Computed values

According to DFT-r2SCAN, Ir2PdMgO6 (space group Cmmm) has a colour parameter L* of 55, an a* (CIELAB colour) of -2, a b* value of -11 and a CIE 1976 a,b chroma of 11.

At the DFT-r2SCAN level, Al3Pt2Ca (space group C2/m) shows a colour parameter L* of 84, an a* (CIELAB colour) of -2, a b* value of 17 and a CIE 1976 a,b chroma of 17.